Computed values

* CdTe: GGA-PBEsol calculated largest spacing between adjacent energy levels near the Fermi level 0.835 eV, calculated highest occupied to lowest unoccupied eigenvalue gap 0.835 eV [measured: band gap = 1.5 eV (zinc blende)]
* ordered Ge1.5Si1.5N4 (space group R3): PBE+D3(BJ) calculated largest spacing between adjacent energy levels near the Fermi level 2.916 eV, calculated highest occupied to lowest unoccupied eigenvalue gap 2.916 eV